Computed values

bare C54-TiSi2(001), surface Ti atom (bonded to 8 Si, and to N of the adsorbate; 0.1 Å above the adsorbate-free surface's top heavy atom) beside intact adsorbed SiMe2(NMe2)2, coverage 0.64 per nm² / RPBE ΔSCF on r²SCAN+rVV10 geometries (remark: its lab check passed, but had no case like this; the thin slab distorts; the surface is metastable, as it has a lower form) / core-level Ti 2p3/2 binding-energy shift (relative to the substrate's own line) 0.69 eV
bare TiN (100) substrate, surface Ti atom (bonded to H and 5 N; 0.1 Å below the adsorbate-free surface's top heavy atom; one of 2 alike) beside intact adsorbed SiH3(NiPr2), θ = 0.86 nm⁻² / r²SCAN ΔSCF on r²SCAN+rVV10 geometries (remark: its lab check passed, but had no case like this) / core-level Ti 2p3/2 binding-energy shift (relative to the substrate's own line) 0.06 eV / initial-state part of the Ti 2p3/2 shift (relative to the substrate's own line) 0.12 eV / final-state (screening) part of the Ti 2p3/2 shift (relative to the substrate's own line) -0.06 eV